1. entrance-channel complex of the gas-phase Ta(CH3O)2(OH)3 + H2O → Ta(CH3O)(OH)4 + CH3OH protolysis, spin singlet: ωB97X-D3(BJ) H–O separation for the bond created by the reaction 2.91 Å, Mayer bond order of the new H–O bond made by the reaction 0.00
2. reactant complex of the gas-phase silylation Ni(dmap)2 + SiH2Cl2 → Ni(SiHCl2)(dmap) + Hdmap, singlet; Hdmap: 1-dimethylamino-2-propanol, dmap: 1-dimethylamino-2-propoxide: ωB97X-D3(BJ) (remark: spin-contaminated) H–O separation for the bond created by the reaction 2.29 Å, Mayer bond order of the new H–O bond made by the reaction 0.00
3. gas-phase reaction Hf(N(CH3)2)3Cp + HOSiH2OSiH2OH → Hf(OSiH2OSiH2OH)(N(CH3)2)2Cp + HN(CH3)2, second reactant: a molecular model of a pair of neighbouring silanols; surface modeled: silica: ωB97X-D3(BJ) H-O distance (shorter reacting bond in the second reactant) 0.96 Å, H-O Mayer bond order (shorter reacting bond in the second reactant) 0.94, H-O distance (longer reacting bond in the second reactant) 0.97 Å
4. transition state of the gas-phase protolysis Ni(acac)2 + HCOOH → Ni(HCOO)(acac) + Hacac, triplet path; Hacac: acetylacetone (enol), acac: acetylacetonate: ωB97X-V forming H–O bond length 1.04 Å, Mayer bond order of the forming H-O bond 0.73
5. the product complex of the gas-phase protolysis Cu(hfac)(cod) + HCl → Cu(cod)Cl + Hhfac, singlet; Hhfac: hexafluoroacetylacetone (enol), cod: 1,5-cyclooctadiene, hfac: hexafluoroacetylacetonate: ωB97X-D3(BJ) H–O separation for the bond created by the reaction 1.01 Å, Mayer bond order of the new H–O bond made by the reaction 0.79
6. transition state of the gas-phase silylation MoO2(acac)2 + SiH2Cl2 → MoO2(SiHCl2)(acac) + Hacac, singlet path; Hacac: acetylacetone (enol), acac: acetylacetonate: ωB97X-D3(BJ) forming H–O bond length 1.02 Å, Mayer bond order of the forming H-O bond 0.78